{"compound": "cubic yttrium(III) oxide", "space_group": "Ia-3, no. 206", "system": "Ge(Y) defect, at the 8a Wyckoff position with 6 O nearest neighbours, average distance 2.28 Å", "method": "DFT-r2SCAN", "Bader charge on Ge for defect charge state q = +1 [e]": 2.43, "Bader charge on Ge for defect charge state q = -1 [e]": 1.29}
{"compound": "clean GaN(0001)-2×2 with Ga adatoms", "system": "neutral Ge atom on Ga's site, 1.05 nm² cell", "method": "r2SCAN+rVV10", "remark": "the polar slab has an unscreened field", "Bader charge of the Ge atom (in an adatom's place) [e]": -0.25, "Bader charge of the Ge atom (in the top atomic layer (a site that bears an adatom)) [e]": 1.13, "Bader charge of the Ge atom (in the top atomic layer (a threefold site)) [e]": 1.43, "Bader charge of the Ge atom (in the third atomic layer) [e]": 2.07, "Bader charge of the Ge atom (in the fifth atomic layer) [e]": 2.06}
{"compound": "cubic boron nitride", "system": "Ge(B) defect", "method": "DFT-r2SCAN", "Bader charge on Ge for defect charge state q = +1 [e]": 2.19}
{"compound": "indium(III) arsenide (InAs)", "system": "Ge(As) defect", "method": "r2SCAN+rVV10", "Bader charge on Ge for defect charge state q = 0 [e]": -0.52, "Bader charge on Ge for defect charge state q = -1 [e]": -0.57}
{"compound": "trigonal LN", "system": "Ge(Nb) defect", "method": "DFT-r2SCAN", "remark": "this charge state isn't settled", "Bader charge on Ge for defect charge state q = -3 [e]": 1.77}
{"compound": "ordered In0.75Al0.25As", "space_group": "P-43m, no. 215", "system": "Ge(Al) defect, alloy with ordered site occupancies", "method": "r2SCAN+rVV10", "Bader charge on Ge for defect charge state q = +1 [e]": 0.57}
{"compound": "2H-molybdenum(IV) sulfide", "space_group": "P63/mmc, no. 194", "system": "Ge(Mo) defect", "method": "r2SCAN+rVV10", "Bader charge on Ge for defect charge state q = -1 [e]": 1.29, "Bader charge on Ge for defect charge state q = -2 [e]": 1.31}